When hcp Ta is calculated with revTPSS, the density of states within about 0.4 eV of the Fermi level is 1.318 states/eV per atom.
When L12 Pd₃Ti (Pm3̄m) is calculated with LDA, the density of states within about 0.4 eV of the Fermi level is 0.914 states/eV per atom.
We ran LDA on Bi₂N₂Pb₃Sr₃ (P6̄m2) (1/1 SL) and found that its density of states within about 0.4 eV of the Fermi level is 0.186 states/eV per atom.
We ran HSEsol on MnFeNi4GaSi (P4/mmm) (3 + 3 superlattice) and found that its density of states within about 0.4 eV of the Fermi level is 0.204 states/eV per atom, its spin polarisation near the Fermi level is 22.78 % and its largest spin moment on one atom is 3.886 μB.
When In₃Ir₂ (P3̄m1) is calculated with GGA-PBEsol, the density of states within about 0.4 eV of the Fermi level is 0.542 states/eV per atom, the shear modulus (Hill average) is 53.86 GPa, the Young's modulus (Hill average) is 144.4 GPa, the elastic constant C11 is 218.3 GPa, the elastic constant C12 is 122.0 GPa and the elastic constant C13 is 100.2 GPa.
We ran GGA-PBEsol on Ag₂PdSr (Cmcm) and found that its density of states within about 0.4 eV of the Fermi level is 0.350 states/eV per atom.
We ran r2SCAN+rVV10 on NbMoNi6 (P-3m1) (2 + 2 superlattice) and found that its density of states within about 0.4 eV of the Fermi level is 0.754 states/eV per atom.
When Co₃Ir₃Ti₂ (R3̄m) (1/1 SL) is calculated with SOGGA, the density of states within about 0.4 eV of the Fermi level is 1.108 states/eV per atom.
When Ti4GeBCP (P-6m2) (2 + 2 superlattice) is calculated with v2-sregTM, the density of states within about 0.4 eV of the Fermi level is 0.443 states/eV per atom.
We ran LDA on NiRuSi₂Sr (I4̄m2) and found that its density of states within about 0.4 eV of the Fermi level is 0.460 states/eV per atom.
When Fe₂Ge₃Mn₄Pb₃ (Pmmm) (1/1 SL) is calculated with MGGAC, the density of states within about 0.4 eV of the Fermi level is 0.552 states/eV per atom, the spin polarisation near the Fermi level is -3.01 % and the largest spin moment on one atom is 3.122 μB.
We ran LDA on Ta2WTi (P4/mmm) and found that its density of states within about 0.4 eV of the Fermi level is 1.361 states/eV per atom.
When ordered Hf₀.₅Zr₀.₅TaGe (I4mm) is calculated with GGA-PBEsol, the density of states within about 0.4 eV of the Fermi level is 0.486 states/eV per atom.
When Au₃Sn (Imm2) is calculated with r²SCAN, the density of states within about 0.4 eV of the Fermi level is 0.328 states/eV per atom.
When FeGaMn₂ (P4/mmm) is calculated with HSE06, the density of states within about 0.4 eV of the Fermi level is 0.421 states/eV per atom, the spin polarisation near the Fermi level is -36.98 % and the largest spin moment on one atom is 3.559 μB.
We ran HSE06 on ordered Cd₀.₅Hg₀.₅Se₀.₅S₀.₅ (R3m) (1/1 SL) and found that its density of states within about 0.4 eV of the Fermi level is 0.288 states/eV per atom and its highest zone-centre vibration of the computed cell is 208.4 cm⁻¹.
When Ti2MoCo (P4/mmm) is calculated with HSE06, the density of states within about 0.4 eV of the Fermi level is 0.630 states/eV per atom, the spin polarisation near the Fermi level is -1.40 % and the largest spin moment on one atom is 1.538 μB.
When GeNSr (P4/nmm) is calculated with r²SCAN, the density of states within about 0.4 eV of the Fermi level is 0.186 states/eV per atom, the shear modulus (Hill average) is 28.05 GPa, the Young's modulus (Hill average) is 74.22 GPa, the elastic constant C11 is 95.53 GPa, the elastic constant C12 is 53.89 GPa and the elastic constant C13 is 27.99 GPa.
When GeIr₂NbSiTi (P3m1) (1/1 SL) is calculated with GGA-PBEsol (remark: doubtful: the cells may differ in a second way, such as a distortion that only some of them made, so their differences needn't come from the stated change), the density of states within about 0.4 eV of the Fermi level is 0.476 states/eV per atom.
When ordered Al₀.₅Ga₀.₅Te (P4/mmm) (1/1 SL) is calculated with HSE06, the density of states within about 0.4 eV of the Fermi level is 0.356 states/eV per atom.
We ran PBEsol+SOC on Ti6WIr5 (Cmmm) and found that its density of states within about 0.4 eV of the Fermi level is 0.876 states/eV per atom.
We ran r2SCAN+D3(BJ)-ATM on CdNb₂Zr (P4₂/mmc) and found that its density of states within about 0.4 eV of the Fermi level is 1.105 states/eV per atom.
When SnSb (Pmna) (4 + 4 superlattice) is calculated with r²SCAN, the density of states within about 0.4 eV of the Fermi level is 0.462 states/eV per atom.
We ran GGA-PBEsol on CoCr₄Rh (F4̄3m) (1/1 SL) and found that its density of states within about 0.4 eV of the Fermi level is 0.994 states/eV per atom.